Calculated properties

the reaction SiH4* + F* → SiH3* + HF* on Ru(0001) precovered with 11.8 F per nm², 1.02 nm² cell; r2SCAN+rVV10//rev-vdW-DF2 (remark: the same calculation in rev-vdW-DF2 missed its lab check on clean surfaces' barriers; an adsorbed state may be short-lived; the barrier may be too high, as the path starts above the reactants' lowest state; only an estimate, as no saddle converged); activation energy of the reverse reaction from the separately adsorbed products 2.57 eV
the reaction CH3CH2OH* → CH2CH2OH* + H* on Mo(110) precovered with 10.7 O per nm², 1.12 nm² cell; r2SCAN+rVV10//rev-vdW-DF2 (remark: the same calculation in rev-vdW-DF2 missed its lab check on clean surfaces' barriers; the layer rearranges into a lower form than its reference; the layer has a lower arrangement that the search missed; the layer rearranges into a higher form than its reference, and a lower one may exist); activation energy of the reverse reaction from the separately adsorbed products 1.14 eV
the reaction chd* → cyclo[CH2CHCHCHCHCH]* + H* on Rh(111) precovered with 7.9 CO per nm², 1.01 nm² cell, chd: 1,3-cyclohexadiene; RPBE//rev-vdW-DF2; activation energy of the reverse reaction from the separately adsorbed products 0.46 eV